DFT results

At the r²SCAN+rVV10 level, fcc lanthanum (Fm3̄m, #225) (remark: doubtful) shows a density of states N(E) averaged over approximately E_F ± 0.2 eV of 1.780 states/eV per atom.
According to SevenNet-0+D3(BJ) (machine-learned potential), Sr₂OI₂ (Cmmm, #65) has a lowest zone-centre optic mode frequency (negative when imaginary) of 28.24 cm-1.
According to PBEsol, β-GaAlO₃ has a crystal density of 4.758 g/cm^3, an average nearest-neighbour interatomic distance of 1.808 angstrom, an a of 12.11 angstrom, a b of 3.000 angstrom, a c of 5.718 angstrom and a cell angle beta (conventional cell) of 103.5 deg.
At the PBE+D3(BJ) level, AuAg2Sn3 (Fmm2) (-2% uniaxial strain along [100]) shows a volume of 21.6 A^3/atom.
At the revPBE+D3(BJ) level, NaInSe₂ (R3̄m, #166) (-1.2% uniaxial strain along [1-100]) shows a calculated band gap E_g of 1.09 eV.
At the PBEsol level, Ta₂WMoP₄ (Pmm2, #25) (-0.5% uniaxial strain along [100]) shows a density of states N(E) averaged over approximately E_F ± 0.2 eV of 0.427 states/eV per atom, an energy difference ΔE with respect to the unstrained lattice of 0.289 meV/atom and a uniaxial stress (+ tensile, − compressive) of -1.229 GPa.
According to PBEsol, PtCo₃V₂Si₂ (Pm, #6) has a volume of 12.0 A^3/atom.
According to PBEsol, SiSn (P6₃mc, #186) has an enthalpy of formation of 0.15 eV/atom.